Simulation summary

[optB88-vdW] rhombohedral Al5In2P3As4 (space group R3m, no. 160) (remark: doubtful: it includes the strain energy of another functional's geometry): formation energy = -0.49 eV/atom
[PBEsol] trigonal Ge7Si9 (space group P3m1, no. 156): formation energy = 0.02 eV/atom
[vdW-DF3-opt2] trigonal Ga2In4N3As3 (space group P3m1, no. 156): formation energy = 0.03 eV/atom
[PET-OMat-S (machine-learned potential)] monoclinic Zn4S2SeTe (space group Pm, no. 6): formation energy = -0.67 eV/atom
[RPA@r²SCAN] monoclinic Sn3S2I2 (space group C2/m, no. 12): formation energy = -0.56 eV/atom
[RPA@PBEsol] tetragonal Ru5NiFe2 (space group I4/mmm, no. 139) (remark: doubtful: it includes the strain energy of another functional's geometry): formation energy = 0.20 eV/atom
[LDA] Hg4SSe3 (space group P-4m2) (remark: doubtful: it includes the strain energy of another functional's geometry): formation energy = -0.20 eV/atom
[HSE06] Ru7Pt (space group Fmm2) (remark: doubtful: it includes the strain energy of another functional's geometry): formation energy = 0.04 eV/atom
[HSE06] CaAuAs (space group P-6m2) (remark: doubtful: it includes the strain energy of another functional's geometry): formation energy = -0.90 eV/atom
[r²SCAN+SOC] trigonal Zn2Au2MgSr (space group P-3m1, no. 164): formation energy = -0.58 eV/atom
[PBEsol+D3(BJ)] tetragonal Mg4KSb3 (space group P4/mmm, no. 123): formation energy = -0.44 eV/atom
[r2SCAN] Sc2O2Se (space group P-3m1): formation energy = -3.24 eV/atom
[r2SCAN] orthorhombic Ni2Al3 (space group Immm, no. 71): formation energy = -0.36 eV/atom; vs measured: Ni2Al3 (P-3m1): formation enthalpy -67.5 kcal/mol (298 K)
[LDA] rhombohedral In2Zn3Te2 (space group R-3m, no. 166) (remark: doubtful: it includes the strain energy of another functional's geometry): formation energy = 0.10 eV/atom
[PBEsol] NiRh3Al8 (space group Pm-3m): formation energy = -0.59 eV/atom
[LDA] rhombohedral Al2In2PSb3 (space group R3m, no. 160) (remark: doubtful: it includes the strain energy of another functional's geometry): formation energy = -0.12 eV/atom
[r2SCAN] monoclinic La2Sr2O2S3 (space group C2/m, no. 12): formation energy = -2.86 eV/atom
[SCAN+rVV10] hexagonal Al2C (space group P6_3/mmc, no. 194): formation energy = -0.12 eV/atom
[HSE06] tetragonal Ru2Sc3Si (space group P4/mmm, no. 123): formation energy = -0.80 eV/atom
[r²SCAN+rVV10] tetragonal PdNiMo2Ti8 (space group I4/mmm, no. 139): formation energy = -0.18 eV/atom
[rSCAN] cubic Ir4ZrMg3 (space group Im-3m, no. 229) (remark: doubtful: it includes the strain energy of another functional's geometry): formation energy = -0.64 eV/atom
[LDA] Cu2ZnICl3 (space group Cm): formation energy = -0.75 eV/atom
[r²SCAN+D3(BJ)] rhombohedral Zr3SeS5 (space group R3, no. 146): formation energy = -1.83 eV/atom
[rVV10] trigonal TaSnMnS6 (space group P3m1, no. 156): formation energy = -0.74 eV/atom